Task: estimate the r²SCAN+U result for LiTl2CrF6 (Fm-3m, cubic).
Answer: formation energy per atom -2.7 eV/atom

Task: estimate the r2SCAN meta-GGA result for MgSn (C2/m).
Answer: formation energy per atom -0.1 eV/atom

Q: What does r2SCAN meta-GGA give for BaCo4Sn6 (I-42m, tetragonal)?
A: The formation energy per atom is 0.0 eV/atom.

Q: What does r2SCAN meta-GGA give for BaGe(IO3)6 (R3, rhombohedral)?
A: The formation energy per atom is -0.7 eV/atom.

Q: What does r²SCAN+rVV10 give for Tl5NpSe4 (C2/m)?
A: The formation energy per atom is -0.8 eV/atom.

Q: What does r2SCAN meta-GGA give for LaFe2SiB (I4mm, tetragonal)?
A: The formation energy per atom is -0.3 eV/atom.

Task: estimate the r2SCAN meta-GGA result for La4Ag2AuGa (R-3m, rhombohedral).
Answer: formation energy per atom -0.5 eV/atom

Q: What does r2SCAN meta-GGA give for Ba2HoOsO6 (Fm-3m)?
A: The formation energy per atom is -2.8 eV/atom.

Q: What does r2SCAN meta-GGA give for Tl(SO4)(OH) (P1, triclinic)?
A: The formation energy per atom is -1.2 eV/atom.

Task: estimate the r2SCAN meta-GGA result for Ba4Ag3Zn (Pmm2, orthorhombic).
Answer: formation energy per atom -0.2 eV/atom

Q: What does r2SCAN meta-GGA give for La3CuN3 (P4/mmm, tetragonal)?
A: The formation energy per atom is -1.3 eV/atom.

Q: What does r2SCAN meta-GGA give for SrYbAl3O7 (Cmm2, orthorhombic)?
A: The formation energy per atom is -3.3 eV/atom.